DFT results

* Si, interstitial H atom complexed with an interstitial C atom, charge -1, C1 symmetry, local vibrational mode: the 2nd highest of 6, a bend or wag of H across its bond to C: r²SCAN isotope shift of the harmonic wavenumber (¹³C in place of ¹²C at the defect's C) -4.1 cm-1
* α-quartz SiO$_{2}$, interstitial H atom complexed with a Ge-on-Si substitution, charge -1, C1 symmetry, local vibrational mode: the highest of 2, mainly a stretch of O-H: r²SCAN (remark: the structure may be metastable in r2SCAN; rough, as the stretch pulls hard on its neighbours) isotope shift of the harmonic wavenumber (D in place of the defect's H) -891.4 cm-1, harmonic H/D wavenumber ratio (D in place of the defect's H) 1.370, isotope shift of the harmonic wavenumber (¹⁸O in place of ¹⁶O at an O 0.98 Å from the defect's H) -11.4 cm-1
* ferroelectric orthorhombic HfO$_{2}$, interstitial H atom complexed with a N-on-O substitution, charge 0, at a 3-fold site of O, C1 symmetry, local vibrational mode: the 3rd highest of 3, a bend or wag of H across its bond to N: r²SCAN (remark: may lie within the host's longitudinal optical band) isotope shift of the harmonic wavenumber (¹⁵N in place of ¹⁴N at the defect's N) -2.0 cm-1
* β-Ga$_{2}$O$_{3}$ (space group C2/m), C-on-O substitution complexed with a Be-on-Ga substitution, charge +3, at a 6-fold site of Ga and a 4-fold site of O, C1 but nearly Cs symmetry, local vibrational mode: the highest of 3, an asymmetric O-C-O stretch: r²SCAN (remark: its lab check passed, but had no case like this) isotope shift of the harmonic wavenumber (¹³C in place of ¹²C at the defect's C) -36.1 cm-1
* MgO (space group Fm-3m), B on Mg's site next to Na on Mg's site, charge 0, Cs symmetry, local vibrational mode: the 4th highest of 4: r²SCAN (remark: its lab check passed, but had no case like this) isotope shift of the harmonic wavenumber (¹⁰B in place of ¹¹B at the defect's B) 21.7 cm-1
* beta-Si3N4 (space group P63/m), B on Si's site next to a vacancy of N, charge 0, Cs symmetry, local vibrational mode: the only one, mainly a stretch of N-B: r²SCAN (remark: may lie within the host's longitudinal optical band) isotope shift of the harmonic wavenumber (¹⁰B in place of ¹¹B at the defect's B) 29.9 cm-1, isotope shift of the harmonic wavenumber (¹⁵N in place of ¹⁴N at an N 1.47 Å from the defect's B) -9.8 cm-1
* GaN, N self-interstitial complexed with an interstitial H atom, charge +1, C1 symmetry, local vibrational mode: the highest of 7, mainly a stretch of N-H: r²SCAN isotope shift of the harmonic wavenumber (D in place of the defect's H) -858.1 cm-1, harmonic H/D wavenumber ratio (D in place of the defect's H) 1.370, isotope shift of the harmonic wavenumber (¹⁵N in place of ¹⁴N at the defect's N) -6.6 cm-1
* baddeleyite (ZrO$_{2}$), interstitial H atom complexed with a C-on-O substitution, charge +1, at a 3-fold site of O, C1 symmetry, local vibrational mode: the highest of 3, mainly a stretch of C-H: r²SCAN isotope shift of the harmonic wavenumber (D in place of the defect's H) -830.6 cm-1, harmonic H/D wavenumber ratio (D in place of the defect's H) 1.366, isotope shift of the harmonic wavenumber (¹³C in place of ¹²C at the defect's C) -8.3 cm-1
* 4H-SiC (space group P6$_{3}$mc), interstitial O atom complexed with a Cl-on-C substitution, 4H polytype, charge +3, C1 symmetry, local vibrational mode: the only one, an asymmetric C-O-Si stretch: r²SCAN (remark: the structure may be metastable in r2SCAN) isotope shift of the harmonic wavenumber (¹⁸O in place of ¹⁶O at the defect's O) -36.4 cm-1, isotope shift of the harmonic wavenumber (¹³C in place of ¹²C at a C 1.43 Å from the defect's O) -16.4 cm-1
* zinc-blende AlAs (space group F-43m), O on As's site next to interstitial H, charge 0, Cs symmetry, local vibrational mode: the 8th highest of 10 found about its light atoms, in a phonon gap: r²SCAN (remark: its lab check passed, but had no case like this; further local modes may be missing) isotope shift of the harmonic wavenumber (¹⁸O in place of ¹⁶O at the defect's O) -2.2 cm-1
* ZrSiO4 (space group I41/amd), F on O's site next to interstitial H, charge -1, C1 symmetry, local vibrational mode: the highest of 4, mainly a stretch of Si-H: r²SCAN (remark: a nearby empty level may soften the modes too much) isotope shift of the harmonic wavenumber (D in place of the defect's H) -640.8 cm-1, harmonic H/D wavenumber ratio (D in place of the defect's H) 1.391, isotope shift of the harmonic wavenumber (³⁰Si in place of ²⁸Si at a Si 1.46 Å from the defect's H) -2.3 cm-1
* HfSiO4 (space group I41/amd), Y on Hf's site next to interstitial H, charge 0, C1 symmetry, local vibrational mode: the highest of 4, mainly a stretch of O-H: r²SCAN (remark: rough, as the stretch pulls hard on its neighbours) isotope shift of the harmonic wavenumber (D in place of the defect's H) -889.3 cm-1, harmonic H/D wavenumber ratio (D in place of the defect's H) 1.373, isotope shift of the harmonic wavenumber (¹⁸O in place of ¹⁶O at an O 0.99 Å from the defect's H) -10.6 cm-1
* alpha-Al$_{2}$O$_{3}$, F-on-O substitution complexed with a C-on-Al substitution, charge 0, C1 symmetry, local vibrational mode: the 2nd highest of 2: r²SCAN (remark: its lab check passed, but had no case like this; may lie within the host's longitudinal optical band) isotope shift of the harmonic wavenumber (¹⁸O in place of ¹⁶O at a nearby O) -4.9 cm-1
* 2H-WSe2 (space group P63/mmc), N on Se's site next to interstitial H, 2H polytype, at the measured lattice, charge 0, C3v symmetry, local vibrational mode: the 4th highest of 5, 2-fold degenerate: r²SCAN isotope shift of the harmonic wavenumber (D in place of the defect's H) -35.3 cm-1, harmonic H/D wavenumber ratio (D in place of the defect's H) 1.070, isotope shift of the harmonic wavenumber (¹⁵N in place of ¹⁴N at the defect's N) -15.8 cm-1
* C (space group Fd-3m), Be on C's site next to interstitial H, charge -1, Cs symmetry, local vibrational mode: the highest of 3: r²SCAN isotope shift of the harmonic wavenumber (D in place of the defect's H) -761.9 cm-1, harmonic H/D wavenumber ratio (D in place of the defect's H) 1.364
* cubic Y$_{2}$O$_{3}$, Y vacancy complexed with a Si-on-Y substitution, charge -2, C1 symmetry, local vibrational mode: the 3rd highest of 4, mainly a stretch of O-Si: r²SCAN (remark: its lab check passed, but had no case like this) isotope shift of the harmonic wavenumber (³⁰Si in place of ²⁸Si at the defect's Si) -8.3 cm-1, isotope shift of the harmonic wavenumber (¹⁸O in place of ¹⁶O at an O 1.69 Å from the defect's Si) -30.2 cm-1
* 2H-WS$_{2}$ (space group P6$_{3}$/mmc), interstitial H atom, 2H polytype, at the measured lattice, charge 0, Cs symmetry, local vibrational mode: the highest of 4, mainly a stretch of S-H: r²SCAN (remark: rough, as the stretch pulls hard on its neighbours) isotope shift of the harmonic wavenumber (D in place of the defect's H) -520.3 cm-1, harmonic H/D wavenumber ratio (D in place of the defect's H) 1.399, isotope shift of the harmonic wavenumber (³⁴S in place of ³²S at an S 1.43 Å from the defect's H) -1.1 cm-1
* Ge, interstitial H atom complexed with an interstitial H atom, at the measured lattice, charge 0, Cs symmetry, local vibrational mode: the highest of 4, mainly a stretch of H-H: r²SCAN (remark: the cell may be too small) isotope shift of the harmonic wavenumber (D in place of H at both of the defect's H) -1184.9 cm-1, harmonic H/D wavenumber ratio (D in place of H at both of the defect's H) 1.414
* zinc-blende InP (space group F-43m), N on P's site, charge 0, Td symmetry, local vibrational mode: the only one, 3-fold degenerate: r²SCAN isotope shift of the harmonic wavenumber (¹⁵N in place of ¹⁴N at the defect's N) -13.8 cm-1
* AlN, N self-interstitial complexed with an interstitial H atom, charge -2, Cs symmetry, local vibrational mode: the 4th highest of 4: r²SCAN isotope shift of the harmonic wavenumber (¹⁵N in place of ¹⁴N at the defect's N) -13.5 cm-1, isotope shift of the harmonic wavenumber (¹⁵N in place of ¹⁴N at an N 1.55 Å from the defect's N) -13.0 cm-1
* zinc-blende GaAs (space group F-43m), B on Ga's site next to interstitial H, charge 0, C3v symmetry, local vibrational mode: the 2nd highest of 4, a bend or wag of H across its bond to B, 2-fold degenerate: r²SCAN isotope shift of the harmonic wavenumber (¹⁰B in place of ¹¹B at the defect's B) 3.0 cm-1
* zincblende Si$_{0.5}$Ge$_{0.5}$, Si self-interstitial, an ordered alloy, charge 0, C1 symmetry, local vibrational mode: the 4th highest of 4, mostly of atoms other than the defect's Si, in a phonon gap: r²SCAN (remark: its lab check passed, but had no case like this) isotope shift of the harmonic wavenumber (³⁰Si in place of ²⁸Si at the defect's Si) -0.2 cm-1
* bixbyite In$_{2}$O$_{3}$, C-on-O substitution complexed with a C-on-O substitution, charge +4, C1 symmetry, local vibrational mode: the 2nd highest of 6 found about its light atoms: r²SCAN (remark: its lab check passed, but had no case like this; further local modes may be missing) isotope shift of the harmonic wavenumber (¹³C in place of ¹²C at both of the defect's C) -33.6 cm-1
* GaP, interstitial H atom complexed with a Zn-on-Ga substitution, charge 0, C3v symmetry, local vibrational mode: the highest of 4, mainly a stretch of P-H: r²SCAN isotope shift of the harmonic wavenumber (D in place of the defect's H) -693.8 cm-1, harmonic H/D wavenumber ratio (D in place of the defect's H) 1.396